We ran PBEsol on inverse Heusler Mn<sub>2</sub>CoGe (-2.25% isotropic strain within the (001) plane) and found that its volume is 11.1 Å³ per atom.
We ran HSE06 on Sn2Pb2SeTe3 [Cmmm] and found that its volume is 32.4 Å³ per atom.